Relaxed structures from a DFT study of these cases:
- bulk wurtzite ZnO; stress-free
- bulk bcc Mo; stress-free
- a shorted capacitor of wurtzite ZnO (0001) between Mo(110) electrodes; 8 cation planes thick, bcc Mo strained to fit the film, single domain

They can include metastable forms, forms that only their symmetry keeps from distorting, and reference structures, such as a clean host or a free molecule. Many lattices were held, and may come from another functional. Learned potentials proposed many of the starting structures, and made any amorphous part.

A periodic stack of film and electrode (30 Mo, 40 O and 40 Zn atoms), relaxed in r2SCAN+rVV10 with its third lattice vector free:
110
Lattice="0 5.5898 0 -8.0682 2.7949 0 0.0111 1.1988 31.7825" pbc="T T T"
Zn -1.615 2.694 0.048
Zn -8.024 8.306 0.116
O -4.851 2.833 1.844
O -3.305 5.651 1.774
O -6.466 5.654 1.929
O -1.661 2.792 1.966
O -0.038 5.616 2.027
Zn -6.448 3.783 2.527
Zn -3.271 3.806 2.492
Zn -1.707 0.917 2.567
Zn -0.029 3.718 2.595
Zn -4.864 6.59 2.587
O -1.67 0.964 4.525
O -6.484 3.772 4.503
O -3.27 3.789 4.465
O -4.868 6.571 4.534
O -0.047 3.759 4.551
Zn -1.681 2.835 5.147
Zn -4.868 2.857 5.148
Zn -0.034 5.639 5.142
Zn -6.49 5.631 5.158
Zn -3.266 5.621 5.19
O -4.869 2.848 7.113
O -1.669 2.836 7.119
O -6.495 5.639 7.126
O -3.264 5.627 7.148
O -0.043 5.638 7.119
Zn -6.49 3.769 7.74
Zn -0.053 3.769 7.743
Zn -4.88 6.577 7.746
Zn -1.65 0.981 7.772
Zn -3.266 3.767 7.791
O -1.662 0.982 9.748
O -6.483 3.764 9.711
O -0.05 3.762 9.723
O -4.881 6.575 9.714
O -3.27 3.774 9.763
Zn -6.487 5.629 10.325
Zn -0.031 5.635 10.323
Zn -4.886 2.831 10.38
Zn -1.655 2.842 10.386
Zn -3.287 5.647 10.37
O -6.476 5.624 12.294
O -0.027 5.641 12.299
O -4.896 2.815 12.353
O -1.665 2.842 12.38
O -3.307 5.644 12.35
Zn -3.312 3.785 12.949
Zn -1.655 6.522 12.907
Zn -8.061 6.575 12.899
Zn -6.496 3.786 12.974
Zn -4.921 6.56 13.044
O -6.482 3.775 14.929
O -0.008 3.755 14.875
O -1.64 6.522 14.906
O -3.269 3.773 14.956
O -4.949 6.533 15.021
Zn -1.634 2.818 15.161
Zn -4.897 2.819 15.632
Zn -3.287 5.643 15.602
Zn -0.013 5.611 15.559
Zn -6.544 5.557 15.78
O -4.812 3.165 17.546
O -3.085 5.966 17.503
O -7.942 8.189 17.489
Zn -7.402 6.304 17.934
Zn -6.594 3.886 18.296
Zn -1.393 5.873 18.589
Zn -3.795 7.474 18.625
Zn -3.973 4.623 18.667
O -0.869 3.232 19.43
O -6.363 6.97 19.568
Mo -0.195 1.628 20.719
Mo -2.637 3.444 20.724
Mo -5.557 5.379 20.738
Mo -5.463 2.746 20.798
Mo -0.029 4.521 20.787
Mo -2.811 6.242 20.816
Mo -1.411 2.627 22.849
Mo -6.767 3.575 22.87
Mo -4.108 4.49 22.897
Mo -1.421 5.421 22.894
Mo -6.791 6.355 22.883
Mo -4.122 7.29 22.856
Mo -0.047 1.716 25.024
Mo -2.772 3.582 25.011
Mo -0.058 4.507 25.006
Mo -5.42 5.423 25.034
Mo -2.752 6.376 25.006
Mo -5.436 8.223 25.022
Mo -1.403 2.665 27.148
Mo -6.776 3.534 27.205
Mo -4.054 4.478 27.227
Mo -1.436 5.482 27.157
Mo -6.718 6.327 27.176
Mo -4.058 7.274 27.202
Mo -0.139 4.559 29.172
Mo -0.314 2.016 29.259
Mo -2.831 3.702 29.314
Mo -5.584 5.517 29.347
Mo -2.635 6.327 29.296
O -6.875 8.997 29.3
Mo -5.162 7.905 29.416
O -1.579 1.957 31.003
O -3.069 5.011 31.019
O -0.028 4.862 31.287
O -6.451 4.982 31.283
Zn -3.685 7.058 31.629
Zn -4.818 3.834 31.659
Zn -6.299 6.928 31.736
